Simulation summary

| Compound | System | Theory | Remark | Reactive chemisorption energy, gas-phase reference (negative = exothermic) [eV] |
|---|---|---|---|---|
| HCl/a-Ta2O5 with 4.7 surface OH groups per nm² | coverage 0.79 per nm², reacted: split into Cl (on Ta) and H (on O), 1 Cl-H bond opened | ωB97M-V//r2SCAN+rVV10 | not checked against measurements; one small patch, and a learned potential made the glass; the surface is metastable, as it has a lower form; other products may be lower | -1.36 |
| MoF6 over fluorinated m-HfO2(001) (7.6 F_br per nm²) | coverage 0.95 per nm², reacted: split into MoF5 (on Hf and O) and F (on Hf), 1 Mo-F bond opened | rev-vdW-DF2//r2SCAN+rVV10 | not checked against measurements; one of several forms of this termination; the surface is metastable, as it has a lower form; other products may be lower | -1.46 |
| atomic O adsorbed on Ge(110), with one H on each top Ge atom | coverage 0.74 per nm², reacted: OH (with H from the surface, on Ge) | r2SCAN+rVV10 | not checked against measurements; other products may be lower | -5.38 |
| SiHMe3 adsorbed on bare AlN(10-10) | coverage 1.08 per nm², reacted: split into SiC2H7 (on Al and N) and CH3 (on Al), 1 Si-C bond opened | r2SCAN+rVV10 | not checked against measurements; other products may be lower | -2.80 |
| CH2 adsorbed on the hydroxylated anatase TiO2 (001) surface (4.7 terminal OH nm⁻²) | coverage 0.78 per nm², reacted: CH3 (with H from the surface, on O) | HSE06-D3//r2SCAN+rVV10 | not checked against measurements; the real surface's reconstruction is left out; other products may be lower | -3.70 |
| SiH2I2 adsorbed on hydroxylated hexagonal La2O3(0001), with 10.0 OH per nm² | coverage 0.83 per nm², reacted: split into SiH2I (on O) and I (on La), 1 I-Si bond opened | rev-vdW-DF2//r2SCAN+rVV10 | not checked against measurements; one of several forms of this termination; the surface is metastable, as it has a lower form; other products may be lower | -2.92 |
| CF2 on Si0.5Ge0.5(100) with mixed Si–Ge dimers, OH on the Si end and H on the Ge end, on alternate sides of the row | coverage 0.82 per nm², reacted: its C on 1 Ge and 1 Si, inserted into a surface bond, and in the surface 1 Ge-Si bond opened | HSE06-D3//r2SCAN+rVV10 | not checked against measurements; one random arrangement of the alloy; other products may be lower | -2.46 |
| Al(NMe2)3 adsorbed on α-quartz SiO2(0001) with 9.7 geminal silanols per nm² | coverage 0.70 per nm², reacted: AlC6H20N3 (with H2 from the surface, on O) | ωB97M-V//r2SCAN+rVV10 | the same calculation in r2SCAN+rVV10 missed its lab check; counts from the monomer, though the vapour can be largely dimers; other products may be lower | -2.43 |